Crystal & Space group & Case & Functional & E$_{bind}$ (single H interstitial) [eV] & Effective volume of one added hydrogen atom [Å3] & Change in the cell's net magnetic moment due to a single hydrogen interstitial [μB] \\
\hline
OsB (osmium monoboride) & P-6m2 & hydrogen interstitial & DFT-r2SCAN & -1.39 & 3.0 & 0.00 \\